Calculated properties

4H-SiC (space group P63mc), P on Si's site next to vanadium (V, which isn't a vacancy) on Si's site, 4H polytype, charge 0, spin 1, on the quasi-cubic site of Si and the quasi-cubic site of Si, about C1 symmetry, nucleus: V with 4 C at 2.01 to 2.06 Å, part of the defect and with the most spin by DD-PBE0 on HSE06 geometries (remark: not checked against measurements; the sign means little, as η is near 1) → ⁵¹V nuclear quadrupole coupling constant (NQCC) 1.18 MHz
bare Ta(110), etch step CF4(g) → CF (on 3 Ta) + 3 F (each on 3 Ta) (CF4 breaking its C-F bond), 1.23 nm² cell by transition-state theory on RPBE//r2SCAN+rVV10 (remark: not checked against measurements) → log10(rate/s⁻¹) per free site, from the gas at 1 Torr and 25 °C -19.1, log10(rate/s⁻¹) per free site, from the gas at 1 Torr and 250 °C -9.4, log10(rate/s⁻¹) per free site, from the gas at 1 Torr and 600 °C -4.0
hydroxylated (-111) surface of monoclinic HfO2 with 2.3 terminal OH/nm² and 2.3 bridging OH/nm², band of the Hf-F stretch of F bonded to Hf and W (mixed with the symmetric Hf-O stretch of OH bonded to two Hf; the higher in wavenumber of 2 such; 2 modes per cell) at the reacting site after the step O-H* + WF6 → O-WF5* + HF, cell area 1.3 nm² by rev-vdW-DF2 (remark: such values missed their lab check in r2SCAN+rVV10; other bonds also changed, which the equation doesn't show; the product may have lower forms; less sure, as it couples to atoms that were held) → intensity-weighted mean harmonic frequency 475 cm-1
α-cristobalite SiO2(101) with 4.9 single silanols per nm², band of the bend of OH bonded to Si (one mode per cell) at the reacting site after the step O-H* + Hf(NEt2)4 → O-Hf(NEt2)3* + HNEt2, 1.6 nm² cell by rev-vdW-DF2 (remark: such values missed their lab check in r2SCAN+rVV10; the product may have lower forms) → harmonic frequency 1215 cm-1
the gas-phase protolysis HfH2(CH3O)2 + H2 → HfH3(CH3O) + CH3OH by ωB97X-D3(BJ) → reaction entropy change ΔS at 298 K and a pressure of 1 bar 20.3 J/(mol K), ΔZPE_rxn 14.2 kJ/mol
gaseous Ta(NEt2)3, name: tris(diethylamido)tantalum by G0W0@ωB97X-D3(BJ)//ωB97X-D3(BJ) (remark: not checked against measurements) → binding energy of occupied level 13, counted from the highest, with levels of like energy grouped 14.2 eV, binding energy of occupied level 14, counted from the highest, with levels of like energy grouped 14.3 eV, binding energy of occupied level 15, counted from the highest, with levels of like energy grouped 15.3 eV, binding energy of occupied level 16, counted from the highest, with levels of like energy grouped 15.7 eV, binding energy of occupied level 17, counted from the highest, with levels of like energy grouped 15.9 eV, binding energy of occupied level 18, counted from the highest, with levels of like energy grouped 16.3 eV
amorphous 1:2:1 indium-gallium-zinc oxide, O atom (bonded to 3 In and 1 Ga; 3.86 Å from the defect) at interstitial H (charge +1; as a hydroxyl; nearest metals Zn at 2.4 Å, Ga at 2.5 Å, In at 2.7 Å, Zn at 2.8 Å and Zn at 2.9 Å) by LAK on r2SCAN geometries (remark: such values missed their lab check; a learned potential made the glass) → ¹⁷O quadrupole coupling constant (C_Q) 2.54 MHz
reactant complex of the gas-phase ligand exchange Co(acac)2 + BCl3 → Co(acac)Cl + BCl2OC(CH3)(CHC(CH3)(O)), quartet; acac: acetylacetonate by ωB97X-D3(BJ) → Co–O distance (bond broken in the reaction) 1.96 angstrom, Co-O Mayer bond order (bond broken by the reaction) 0.92, B–Cl distance (bond broken in the reaction) 1.75 angstrom, B-Cl Mayer bond order (bond broken by the reaction) 1.27, Co-Cl internuclear distance for the bond formed in going from reactants to products 3.20 angstrom, Co-Cl MBO (bond formed on reaction) 0.06
a C dangling bond (backed by three Si) with B in place of the C near the interface of SiO2 on the polar faces of 4H-SiC, 1.0 Å into the 4H-SiC from interface 2, the C face, (000-1), of 4H-SiC against SiO2 by HISS (remark: one site in one model; the same calculation in HSE06 missed its lab check) → ε(+1/0) − E_VBM, 4H-SiC 0.10 eV, ε(0/-1) − E_VBM, 4H-SiC 2.59 eV
[Ba(C4H5O6)(H2O)8]+ in aqueous media, tricapped trigonal prismatic, singlet, ligand bound by 1 carboxyl O, protonated at alcohol O ×2 and carboxyl O; ligand, in any protonation state: L-tartrate by B3LYP-D4/C-PCM with 12 explicit outer waters → Ba–O(ligand carboxyl) bond distance (mean) 2.813 angstrom, d_avg(Ba–OH₂) 2.907 angstrom, number of hydrogen bonds donated to outer-sphere water molecules 13, n_HB accepted from outer-shell waters 8
amorphous ternary oxide containing indium and zinc in a mole ratio of 1 to 2, Zn atom (bonded to 4 O at 1.91 to 2.04 Å), melt-quench model no. 6, without defects by DFT-r2SCAN (remark: such values missed their lab check; a learned potential made the glass) → ⁶⁷Zn quadrupole coupling constant (C_Q) 29.7 MHz, electric field gradient asymmetry parameter 0.62
amorphous 3:1:1 indium-gallium-zinc oxide, O atom (bonded to 3 In and 1 Zn; 3.78 Å from the defect) at interstitial H (charge -1; as a hydroxyl; nearest metals In at 2.4 Å, In at 2.7 Å, In at 2.7 Å, In at 3.0 Å and Ga at 3.2 Å) by LAK on r2SCAN geometries (remark: such values missed their lab check; a learned potential made the glass; the structure isn't a minimum in HSE06; it may ionize in a larger cell; metals trap two of the electrons, and in HSE06 such forms are almost never as stable as charge +1) → ¹⁷O quadrupole coupling constant (C_Q) -2.50 MHz
amorphous 1:4:1 indium-gallium-zinc oxide, O atom (bonded to 2 Ga and 2 Zn; 2.92 Å from the defect) at an O vacancy holding two H (charge +2; as one H on metal and a hydroxyl; the missing O was bonded to 3 Ga and 1 Zn; nearest metals Ga at 1.8 Å, Ga at 2.0 Å, Ga at 2.4 Å, Zn at 2.7 Å and Ga at 3.5 Å) by LAK on r2SCAN geometries (remark: such values missed their lab check; a learned potential made the glass) → ¹⁷O quadrupole coupling constant (C_Q) 2.85 MHz
the aqueous conversion of [Ti(C6H6O7)(OH)(H2O)2]⁺ (distorted octahedral, singlet, ligand bound by 1 alcohol O and 2 carboxyl O, protonated at carboxyl O ×2) to [TiO(C6H7O7)(H2O)2]⁺ (octahedral, singlet, ligand bound by 1 alcohol OH and 2 carboxyl O, protonated at carboxyl O ×2 and coordinated alcohol O), balanced by liquid water; ligand, in any protonation state: citrate by r2SCAN-D4/SMD//B3LYP-D4 with no outer waters (remark: not checked against measurements) → standard Gibbs free energy change at 25 °C 27.7 kJ/mol
V_O + S near the interface of a-SiO2 on a-InGaZnO4, d_int = 5.6 Å (in a-SiO2, from interface #1) by DFT-r2SCAN (remark: one site in one model; one charge is only metastable; the same calculation in HSE06 missed its lab check) → (+1/0) charge transition level above the a-InGaZnO4 VBM 1.64 eV
hexagonal La2O3 (space group P-3m1), interstitial H complexed with Si on the La site, charge +2, C1 but nearly Cs symmetry, local vibrational mode: the 3rd highest of 7 by PBEsol at r2SCAN's lattice (remark: its lab check passed, but had no case like this; may depend on the cell's size and k-points) → harmonic vibrational frequency 852 cm-1
Cu substituting for Ta at the (11-21) twin boundary in WC-type TaN, one solute atom per 0.66 nm² by DFT-r2SCAN (remark: not checked against measurements) → energy of the solute at its most stable segregation site minus that on a substitutional site in bulk TaN -1.50 eV
theta-Al2O3 (space group C2/m), Ga on Al's site next to a vacancy of O, charge -1, spin 1/2, on the Al site with 4 O at a mean 1.77 Å and the O site with 3 Al at a mean 1.79 Å, about C1 symmetry, nucleus: Al with 3 O at 1.81 to 1.88 Å and 1 Ga at 2.42 Å, 2.99 Å from the atom with the most spin by DFT-HSE06 (remark: the isotropic part lacks core polarization) → isotropic component of the aluminum-27 hyperfine interaction 0.49 MHz, ²⁷Al anisotropic hyperfine constant b (A∥ = a + 2b) 17.4 MHz
molybdenum sulfide (MoS2), PKA on the Mo sublattice, 2H polytype, 6-fold S-coordinated, 150-atom supercell at 0 K, r2SCAN+rVV10 lattice constants, recoil along [-1 0.5 0.5 0.29], 24° from the nearest bond direction, impact parameter 1.0 Å to the S atom 2.2 Å ahead, single trajectory at a 20.6 eV recoil by PBEsol on r2SCAN geometries (remark: not checked against measurements) → maximum potential energy along the trajectory relative to the perfect crystal 15.12 eV
gallium aluminum antimonide (GaAlSb2) (space group P-4m2), vanadium on the Al site, atomically ordered alloy by DD-RSH-CAM (remark: spin-orbit coupling matters here, and is left out; less sure for a partly filled d or f shell; this method missed its lab check) → (0/-1) level relative to the valence band maximum 0.51 eV, (0/-1) level's depth below the conduction band minimum 0.65 eV
Ru(0001) (clean surface), C atom (bonded to 3 H and C; one of 4 alike) of intact adsorbed Zr(NEtMe)4, 0.63 nm⁻² coverage by r2SCAN ΔSCF on r2SCAN+rVV10 geometries (remark: not checked against measurements) → core-level C 1s binding-energy shift (relative to C bonded to 3 H and C in gaseous Zr(NEtMe)4, after adding the adsorbate-free surface's work function) -0.32 eV, initial-state part of the C 1s shift (relative to C bonded to 3 H and C in gaseous Zr(NEtMe)4, after adding the adsorbate-free surface's work function) 1.92 eV, final-state (screening) part of the C 1s shift (relative to C bonded to 3 H and C in gaseous Zr(NEtMe)4, after adding the adsorbate-free surface's work function) -2.24 eV
amorphous Si-O-C network in which 9% of the atoms are C and none are H (model stoichiometry Si42C10O64), reaction Si-O + HBr → Si-Br + H-O of one molecule with one Si-O bond, single typical site: bond length 1.63 Å, Si under attack with 4 O neighbors, departing O with 2 Si neighbors and a bond angle of 134° by PBE0-D3(BJ) on r2SCAN+rVV10 geometries (remark: barely checked against measurements; the glass is a bond-switching model; probably about 0.2 eV too low, to judge by coupled cluster on molecules; the attacked bond doesn't fully break) → energy of the activated complex relative to the free gas and the bare glass 1.87 eV, activation energy relative to the molecule's lowest-energy state next to the bond 2.31 eV
single gallium adatom on the fluorine-terminated (111) surface of silicon (one fluorine atom per top-layer atom) by HSE06//r2SCAN+rVV10 (remark: the same calculation in r2SCAN+rVV10 missed its lab check on barriers; the program warned about an electronic state; an idealized termination) → hopping diffusion barrier E_hop along the lowest-barrier direction 0.088 eV
amorphous Ga-Zn oxide (Ga:Zn = 1:2), O atom (bonded to 2 Ga and 1 Zn; to 2 Ga and 2 Zn without the defect; 2.67 Å from the defect) at interstitial H (charge -1; as a hydroxyl; nearest metals Zn at 2.5 Å, Zn at 2.6 Å, Ga at 2.7 Å, Zn at 2.7 Å and Ga at 2.7 Å) by HSE06 on r2SCAN geometries (remark: such values missed their lab check; a learned potential made the glass; metals trap two of the electrons, and in HSE06 such forms are almost never as stable as charge +1; includes a lasting rearrangement of the glass) → ¹⁷O quadrupole coupling constant (C_Q) -4.72 MHz